DFT results

[DFT-HSE06] Ni2Tl2NaF7 in I4/mmm: calculated energy band gap = 4.80 eV
[r²SCAN+rVV10] ZrMg2N2 in P-3m1: EFG Vzz (Mg) = -0.76 ×10²¹ V/m², asymmetry parameter η of the Mg EFG tensor = 0.00, magnitude of the Mg quadrupole coupling constant = 3.65 MHz, maximum magnesium nuclear quadrupole resonance (NQR) frequency = 1.10 MHz, EFG Vzz (Zr) = 0.30 ×10²¹ V/m², asymmetry parameter η of the Zr EFG tensor = 0.00
[DFT-r2SCAN] Rh3Ca2P3 in Immm: D(EF) = 0.31 per eV per atom
[DFT-r2SCAN] YZr2Ga4 in I4/mmm: R(450 nm) = 50 %, R(550 nm) = 47 %, R(633 nm) = 44 %, R(650 nm) = 44 %
[r²SCAN+rVV10] La5Te5S in C2/m: R(450 nm) = 24 %, R(550 nm) = 22 %, R(633 nm) = 19 %, R(650 nm) = 17 %
[DFT-r2SCAN] GaMo8Nb2 in C2/m: dNN(Mo–Mo) = 2.68 angstrom, shortest Nb–Mo distance = 2.74 angstrom, shortest Mo–Ga distance = 2.76 angstrom
[DFT-r2SCAN] Rh5WTi6 in Cmmm: formation energy per atom = -0.71 eV/atom
[DFT-r2SCAN] Cu2TiZr in P4/mmm: mean atomic volume = 15.8 Å³/atom